{"formula": "WMoB", "sg": "Fmmm", "case": "(111) surface", "xc": "DFT (PBEsol)", "E_surf [J m-2]": 3.46}
{"formula": "Tl₂SeBr₆", "sg": "#87", "case": "(100) face", "xc": "r2SCAN meta-GGA", "E_surf [J m-2]": 0.09}